First-principles data

InGaZnO4 quenched into the amorphous state at 3 K ps⁻¹, O atom (neighbours Ga at 1.83 Å (which has 5 O), Zn at 2.03 Å (4 O), In at 2.14 Å (6 O), In at 2.25 Å (5 O); 3.19 Å from the defect) at an O vacancy (charge 0; the missing O was bonded to 2 In and 1 Ga; nearest metals Ga at 1.6 Å, In at 1.8 Å, In at 2.4 Å, Ga at 3.3 Å and Zn at 3.4 Å), 1 eV broadening, energy scale calibrated to ZnO's measured peak by r²SCAN with half a core hole (remark: such values missed their lab check; a learned potential made the glass) -> oxygen K-edge photoabsorption onset (defined by σ reaching 0.25 Mb) 532.15 eV, O K-edge XAS intensity-weighted average energy (IWAE, 528–548 eV) 539.08 eV, location of the 1st of 2 maxima in the O K-edge absorption cross-section 535.3 eV, energy position of oxygen K-edge XANES peak 2 of 2 540.1 eV
amorphous indium gallium oxide with an atomic In:Ga ratio of 1:1, hydroxyl's O at interstitial H (charge +1) by LAK with a full core hole on r²SCAN geometries (remark: such values missed their lab check; a learned potential made the glass; some sites include a lasting rearrangement of the glass) -> mean O K-edge absorption onset over 16 sites (cross-section threshold 0.25 Mb, 1 eV broadening, calibrated to the measured ZnO peak) 533.41 eV, lowest O K-edge XAS onset energy among 16 sites (at a cross section of 0.25 Mb, broadened by 1 eV, aligned to the experimental ZnO peak) 532.60 eV, oxygen K-edge X-ray absorption threshold, highest of 16 sites, taken where the cross section reaches 0.25 Mb with 1 eV broadening and calibration against the measured peak of ZnO 534.00 eV, standard deviation (1σ) of the O K-edge absorption onset over 16 sites 0.38 eV, O K-edge XAS leading-edge position at a cross section of 0.25 Mb, averaged across the 3 absorbing atoms each bonded to 2 In, with 1 eV broadening and energies calibrated to the measured ZnO peak 532.96 eV, O K-edge absorption onset averaged over the 5 sites bonded to 2 In and 1 Ga (0.25 Mb threshold, 1 eV broadening, calibrated to the measured ZnO peak) 533.73 eV
amorphous indium zinc oxide with an atomic In:Zn ratio of 1:3, O atom (neighbours Zn at 1.95 Å (which has 4 O), Zn at 2.00 Å (4 O), Zn at 2.02 Å (4 O), Zn at 2.12 Å (3 O); 3.7 Å from the defect) at an O vacancy (charge 0; the missing O was bonded to 2 In and 2 Zn; nearest metals In at 1.4 Å, Zn at 2.1 Å, In at 2.7 Å, Zn at 3.2 Å and Zn at 3.3 Å), 1 eV broadening, energy scale calibrated to ZnO's measured peak by r²SCAN with a full core hole (remark: such values missed their lab check; a learned potential made the glass; includes a lasting rearrangement of the glass) -> oxygen K-edge photoabsorption onset (defined by σ reaching 0.25 Mb) 531.87 eV, O K-edge XAS intensity-weighted average energy (IWAE, 528–548 eV) 538.18 eV, location of the 1st of 2 maxima in the O K-edge absorption cross-section 535.6 eV, energy position of oxygen K-edge XANES peak 2 of 2 543.6 eV
amorphous In-Ga-Zn-O (In:Ga:Zn = 5:1:6), O atom (neighbours Zn at 2.00 Å (which has 4 O), In at 2.04 Å (4 O), Zn at 2.05 Å (4 O)), defect-free, quenched sample 4, 1 eV broadening, energy scale calibrated to ZnO's measured peak by r²SCAN with a full core hole (remark: such values missed their lab check; a learned potential made the glass) -> oxygen K-edge photoabsorption onset (defined by σ reaching 0.25 Mb) 530.59 eV, O K-edge XAS intensity-weighted average energy (IWAE, 528–548 eV) 538.29 eV, location of the 1st of 3 maxima in the O K-edge absorption cross-section 534.0 eV, energy position of oxygen K-edge XANES peak 2 of 3 536.1 eV, O K-edge absorption peak energy (3rd of 3 peaks) 544.9 eV
amorphous In-Ga-Zn oxide (In:Ga:Zn = 1:2:1), O atom (neighbours Ga at 1.84 Å (which has 5 O), Ga at 1.85 Å (4 O), Zn at 2.16 Å (5 O), Zn at 2.44 Å (5 O)), defect-free, quenched sample 1, 1 eV broadening, energy scale calibrated to ZnO's measured peak by r²SCAN with a full core hole (remark: such values missed their lab check; a learned potential made the glass) -> oxygen K-edge photoabsorption onset (defined by σ reaching 0.25 Mb) 532.74 eV, O K-edge XAS intensity-weighted average energy (IWAE, 528–548 eV) 538.49 eV, position of the only O K-edge absorption peak 535.3 eV
amorphous indium zinc oxide with an atomic In:Zn ratio of 1:1, mean spectrum of 32 random O atoms, defect-free, 1 eV broadening, energy scale calibrated to ZnO's measured peak by r²SCAN with a full core hole (remark: such values missed their lab check; a learned potential made the glass) -> oxygen K-edge photoabsorption onset (defined by σ reaching 0.25 Mb) 531.54 eV, O K-edge XAS intensity-weighted average energy (IWAE, 528–548 eV) 538.29 eV, location of the 1st of 2 maxima in the O K-edge absorption cross-section 533.6 eV, energy position of oxygen K-edge XANES peak 2 of 2 537.4 eV
amorphous In-Ga-Zn oxide (In:Ga:Zn = 3:1:1), O atom (of a hydroxyl; neighbours In at 2.14 Å (which has 4 O), In at 2.25 Å (6 O), In at 2.40 Å (6 O); H at 0.990 Å; 0.99 Å from the defect) at interstitial H (charge +1; as a hydroxyl; nearest metals In at 2.6 Å, In at 2.7 Å, In at 2.8 Å, Ga at 2.8 Å and In at 3.0 Å), 1 eV broadening, energy scale calibrated to ZnO's measured peak by r²SCAN with half a core hole (remark: such values missed their lab check; a learned potential made the glass) -> oxygen K-edge photoabsorption onset (defined by σ reaching 0.25 Mb) 533.21 eV, O K-edge XAS intensity-weighted average energy (IWAE, 528–548 eV) 539.75 eV, location of the 1st of 3 maxima in the O K-edge absorption cross-section 535.0 eV, energy position of oxygen K-edge XANES peak 2 of 3 539.2 eV, O K-edge absorption peak energy (3rd of 3 peaks) 540.7 eV
amorphous In-Ga-Zn-O (In:Ga:Zn = 5:1:3), O atom (neighbours In at 1.99 Å (which has 5 O), In at 2.04 Å (6 O), In at 2.11 Å (6 O)), defect-free, quenched sample 4, 1 eV broadening, energy scale calibrated to ZnO's measured peak by r²SCAN with half a core hole (remark: such values missed their lab check; a learned potential made the glass) -> oxygen K-edge photoabsorption onset (defined by σ reaching 0.25 Mb) 531.08 eV, O K-edge XAS intensity-weighted average energy (IWAE, 528–548 eV) 538.78 eV, location of the 1st of 3 maxima in the O K-edge absorption cross-section 534.2 eV, energy position of oxygen K-edge XANES peak 2 of 3 538.0 eV, O K-edge absorption peak energy (3rd of 3 peaks) 543.7 eV
amorphous In-Ga-Zn-O (In:Ga:Zn = 1:3:6), O atom (neighbours Ga at 1.83 Å (which has 4 O), Ga at 1.85 Å (4 O), Ga at 2.05 Å (6 O)), defect-free, quenched sample 3, 1 eV broadening, energy scale calibrated to ZnO's measured peak by r²SCAN with a full core hole (remark: such values missed their lab check; a learned potential made the glass) -> oxygen K-edge photoabsorption onset (defined by σ reaching 0.25 Mb) 532.53 eV, O K-edge XAS intensity-weighted average energy (IWAE, 528–548 eV) 538.68 eV, location of the 1st of 3 maxima in the O K-edge absorption cross-section 535.5 eV, energy position of oxygen K-edge XANES peak 2 of 3 537.8 eV, O K-edge absorption peak energy (3rd of 3 peaks) 546.8 eV
amorphous In-Ga-Zn oxide (In:Ga:Zn = 2:1:2), O atom (neighbours Ga at 1.83 Å (which has 4 O), Ga at 1.83 Å (4 O), In at 2.14 Å (6 O)), defect-free, quenched sample 3, 1 eV broadening, energy scale calibrated to ZnO's measured peak by r²SCAN with a full core hole (remark: such values missed their lab check; a learned potential made the glass) -> oxygen K-edge photoabsorption onset (defined by σ reaching 0.25 Mb) 532.82 eV, O K-edge XAS intensity-weighted average energy (IWAE, 528–548 eV) 538.89 eV, position of the only O K-edge absorption peak 537.8 eV
amorphous In-Ga-Zn-O (In:Ga:Zn = 4:1:1), O atom (neighbours In at 2.06 Å (which has 4 O), Ga at 2.14 Å (5 O), In at 2.19 Å (5 O), Zn at 2.28 Å (5 O); 2.59 Å from the defect) at an O vacancy (charge +2; the missing O was bonded to 3 In and 1 Ga; nearest metals In at 2.2 Å, In at 2.4 Å, Ga at 2.6 Å, In at 2.8 Å and In at 3.8 Å), 1 eV broadening, energy scale calibrated to ZnO's measured peak by LAK with a full core hole on r²SCAN geometries (remark: such values missed their lab check; a learned potential made the glass) -> oxygen K-edge photoabsorption onset (defined by σ reaching 0.25 Mb) 530.02 eV, O K-edge XAS intensity-weighted average energy (IWAE, 528–548 eV) 538.05 eV, location of the 1st of 5 maxima in the O K-edge absorption cross-section 530.5 eV, energy position of oxygen K-edge XANES peak 2 of 5 533.4 eV, O K-edge absorption peak energy (3rd of 5 peaks) 536.4 eV, position of the 4th of 5 absorption peaks at the O K edge 539.4 eV
amorphous In-Ga-Zn-O (In:Ga:Zn = 2:2:1), O atom (neighbours Ga at 1.87 Å (which has 4 O), In at 2.12 Å (5 O), In at 2.15 Å (5 O)), defect-free, quenched sample 2, 1 eV broadening, energy scale calibrated to ZnO's measured peak by r²SCAN with half a core hole (remark: such values missed their lab check; a learned potential made the glass) -> oxygen K-edge photoabsorption onset (defined by σ reaching 0.25 Mb) 531.54 eV, O K-edge XAS intensity-weighted average energy (IWAE, 528–548 eV) 538.71 eV, location of the 1st of 4 maxima in the O K-edge absorption cross-section 534.2 eV, energy position of oxygen K-edge XANES peak 2 of 4 536.3 eV, O K-edge absorption peak energy (3rd of 4 peaks) 538.7 eV, position of the 4th of 4 absorption peaks at the O K edge 544.6 eV
amorphous In-Ga-Zn-O (In:Ga:Zn = 4:2:3), O atom (neighbours In at 2.01 Å (which has 4 O), In at 2.17 Å (6 O), In at 2.30 Å (6 O), Zn at 2.32 Å (5 O); 2.28 Å from the defect) at an O vacancy (charge +2; the missing O was bonded to 2 In and 1 Zn; nearest metals Zn at 2.0 Å, In at 2.4 Å, In at 2.6 Å, In at 3.1 Å and Zn at 3.1 Å), 1 eV broadening, energy scale calibrated to ZnO's measured peak by LAK with a full core hole on r²SCAN geometries (remark: such values missed their lab check; a learned potential made the glass) -> oxygen K-edge photoabsorption onset (defined by σ reaching 0.25 Mb) 530.43 eV, O K-edge XAS intensity-weighted average energy (IWAE, 528–548 eV) 538.09 eV, location of the 1st of 3 maxima in the O K-edge absorption cross-section 533.7 eV, energy position of oxygen K-edge XANES peak 2 of 3 537.2 eV, O K-edge absorption peak energy (3rd of 3 peaks) 541.0 eV
amorphous In-Ga-Zn-O (In:Ga:Zn = 2:1:1), random O atom, defect-free by LAK with a full core hole on r²SCAN geometries (remark: such values missed their lab check; a learned potential made the glass) -> O K-edge XAS leading-edge position at a cross section of 0.25 Mb, averaged across the 4 absorbing atoms each bonded to 3 In, with 1 eV broadening and energies calibrated to the measured ZnO peak 531.02 eV, O K-edge absorption onset averaged over the 5 sites bonded to 3 In and 1 Zn (0.25 Mb threshold, 1 eV broadening, calibrated to the measured ZnO peak) 531.62 eV, O K-edge XAS leading-edge position at a cross section of 0.25 Mb, averaged across the 5 absorbing atoms each bonded to 4 In, with 1 eV broadening and energies calibrated to the measured ZnO peak 531.46 eV, O K-edge absorption onset averaged over the 3 sites bonded to 1 In and 2 Ga (0.25 Mb threshold, 1 eV broadening, calibrated to the measured ZnO peak) 532.35 eV, normalized first moment of the O K-edge absorption spectrum over 528–548 eV (1 eV broadening, calibrated to the measured ZnO peak, 32-site average) 538.40 eV, lowest O K-edge XAS centroid among 32 sites (528–548 eV window, 1 eV broadening, aligned to the experimental peak of ZnO) 538.04 eV
amorphous indium gallium oxide with an atomic In:Ga ratio of 3:1, mean spectrum of 8 random O atoms, defect-free, quenched sample 2, 1 eV broadening, energy scale calibrated to ZnO's measured peak by LAK with a full core hole on r²SCAN geometries (remark: such values missed their lab check; a learned potential made the glass) -> oxygen K-edge photoabsorption onset (defined by σ reaching 0.25 Mb) 531.62 eV, O K-edge XAS intensity-weighted average energy (IWAE, 528–548 eV) 538.18 eV, position of the only O K-edge absorption peak 533.4 eV